DD-PBE0 on HSE06 geometries predicts that interstitial Zr in monoclinic ZrO2 (P21/c) (charge -1, spin 1/2, about C1 symmetry, nucleus: Zr with 6 O at 2.13 to 2.48 Å and 2 Zr at 2.63 to 2.67 Å, part of the defect, 2.67 Å from the atom with the most spin) has a spin-up minus spin-down electron count in the atom's Voronoi cell of 0.220 electrons.

r2SCAN on HSE06 geometries predicts that the carbon–carbon complex (C_i–C_Si) in diamond cubic Si (Fd-3m) (charge -1, spin 1/2, about C2v symmetry, nucleus: Si with 4 Si at 2.34 to 2.35 Å, 4.43 Å from the atom with the most spin, mean of 4 alike) has a spin-up minus spin-down electron count in the atom's Voronoi cell of 0.013 electrons.

PBEsol on HSE06 geometries predicts that substitutional carbon on the aluminum site in α-Al2O3 (R-3c) (charge +3, spin 1, about C1 symmetry, nucleus: Al with 6 O at 1.83 to 1.99 Å, 1.85 Å from the atom with the most spin) has a spin-up minus spin-down electron count in the atom's Voronoi cell of -0.004 electrons.

r2SCAN on HSE06 geometries predicts that the hydrogen–nitrogen complex (H_i–N_O) in baddeleyite-type HfO2 (charge -1, spin 1/2, on the O site with 3 Hf at a mean 2.08 Å, about C1 symmetry, nucleus: Hf with 6 O at 2.11 to 2.25 Å, 1 N at 2.15 Å and 1 H at 2.39 Å, with the most spin) (remark: this charge is never the stable one) has a spin-up minus spin-down electron count in the atom's Voronoi cell of 0.231 electrons.